| Crystal | Symmetry | System | Functional | Remark | Result | experiment |
|---|---|---|---|---|---|---|
| monoclinic AgBi₂O₃F | P2₁/m, No. 11 | neutral Bi vacancy (V(Bi)) (next to 5 O), 28-atom supercell, elemental reference states | AM05 | doubtful: it includes the strain energy of another functional's geometry | E_f 5.60 eV | - |
| orthorhombic MoCoNi₂ | Cmcm, No. 63 | (0 0 1) slab, film 8.3 angstroms in thickness | PBEsol | - | γ_surf 2.60 J/m2 | - |
| tetragonal Y₅NiSe₄ | I4/m, No. 87 | (0 0 1) slab, film 11.4 angstroms in thickness | r2SCAN+rVV10 | - | γ_surf 0.84 J/m2 | - |
| orthorhombic Zn₈SeTe₇ | Pmm2, No. 25 | - | optPBE-vdW | - | average volume per atom 29.2 Å³ per atom | - |
| tetragonal Cu₂ZnGeTe₄ | I4̄2m, No. 121 | substitutional As impurity at the Cu site (As(Cu)), sublattice concentration 1/8 | PBEsol | - | calculated energy separation between the highest filled and lowest empty states 0.000 eV | - |
| orthorhombic Ba₂SeTe | Pmmn, No. 59 | (0 1 0) slab, film 6.8 angstroms in thickness | LDA | - | calculated band gap 2.16 eV | - |
| monoclinic ScHf₅N₆ | C2/m, No. 12 | neutral Sc on the Hf site (Sc(Hf)) (site 1 of 3), 36-atom supercell, elemental reference states | HSE06 | doubtful: it includes the strain energy of another functional's geometry | E_f -1.02 eV | - |
| PtSSe | - | substitutional I impurity at the Se site (I(Se)) (site 3 of 4) in a sheet, sublattice concentration 1/12 | HSE06 | doubtful | work function Φ 4.60 eV | - |
| rhombohedral CaB₂SnO₆ | R3̄, No. 148 | neutral B vacancy (V(B)), 40 atoms/cell | r²SCAN | - | net spin magnetic moment per cell 3 Bohr magnetons; maximum spin magnetic moment on a single atom 0.831 Bohr magnetons | - |
| monoclinic Ga₃BNAs₃ | Cm, No. 8 | (0 1 0) slab, film 5.5 angstroms in thickness | PBEsol | - | electron affinity 4.91 eV | - |
| trigonal HfNb₇C₆Si₂ | P3m1, No. 156 | - | LDA | - | mean density of states in a window of roughly ±0.4 eV centred on EF 0.404 states/eV per atom | - |
| TaAu5 | C2/m | (110) surface, 11.1 Å film | PBEsol | - | γ_surf 1.48 J/m2 | - |
| monoclinic Hg₂Zn₃S₄Se | Cm, No. 8 | (0 1 0) slab, film 3.9 angstroms in thickness | HSE06 | - | electron affinity 3.52 eV | - |
| KBr3 | P-1 | - | N12-SX | - | calculated band gap 2.35 eV | - |
| Ti₂Ni | - | (101)-oriented film, slab thickness ca. 14 Å, Miller indices {310} in the underlying cubic lattice, Sc substitution at the outermost Ti positions | r²SCAN | - | mean density of states in a window of roughly ±0.2 eV centred on EF 0.857 states/eV per atom | - |
| rhombohedral LaMnO₃ (lanthanum manganite) | R3̄c, No. 167 | - | v2-sregTM | - | maximum spin magnetic moment on a single atom 3.663 Bohr magnetons | LaMnO3 (Pnma): ordered moment 3.7 μB (for Mn) |
| rhombohedral TiPt₂Al₄ | R3̄m, No. 166 | - | r²SCAN | - | mean density of states in a window of roughly ±0.2 eV centred on EF 0.507 states/eV per atom; spin polarization P close to the Fermi level 63.15 %; maximum spin magnetic moment on a single atom 0.821 Bohr magnetons | - |
| orthorhombic Sr₂Au₂Al | Fdd2, No. 43 | - | HSE06 | - | calculated band gap 0.00 eV | - |
| tetragonal Ta₅Ga₃ | I4/mcm, No. 140 | (1 0 1) slab, film 11.3 angstroms in thickness | r²SCAN | - | mean density of states in a window of roughly ±0.2 eV centred on EF 0.752 states/eV per atom | - |
| RuP3 | P-1 | (001) surface, 10.9 Å film | HSEsol | doubtful | work function Φ 5.21 eV | - |
| NbW2SnS8 | P3m1 | neutral W vacancy (site 2 of 2), 36-atom cell, from the pure elements | rev-vdW-DF2 | doubtful: it includes the strain energy of another functional's geometry | E_f 5.10 eV | - |
| Ti3Mo4RuN8 | Cm | neutral Ti vacancy (site 2 of 3), 32-atom cell | r²SCAN | - | mean density of states in a window of roughly ±0.4 eV centred on EF 0.329 states/eV per atom | - |
| trigonal Cd₇HgSe₈ | P3m1, No. 156 | substitutional S impurity at the Se site (S(Se)) (site 4 of 8), sublattice concentration 1/24 | PBE0 | - | calculated largest gap near EF 1.861 eV; calculated energy separation between the highest filled and lowest empty states 1.861 eV | - |
| tetragonal Ba₂ScPd₄Sb₃ | P4̄m2, No. 115 | substitutional Bi impurity at the Sb site (Bi(Sb)) (5-fold site), 16.7% Bi substitution | r2SCAN+SOC | - | mean density of states in a window of roughly ±0.4 eV centred on EF 0.536 states/eV per atom | - |